With HSE06, we obtain for an Ag substitutional (Ag(Si)) in c-elemental silicon (charge -1, spin 1, about C3v symmetry, nucleus: Si with 4 Si at 2.35 to 2.36 Å, 3.85 Å from the atom with the most spin, mean of 6 alike) (remark: the ground state is unsure; the isotropic part lacks core polarization) an isotropic ²⁹Si hyperfine coupling a of -5.54 MHz and an axial ²⁹Si hyperfine coupling b (A∥ = a + 2b) of -1.75 MHz.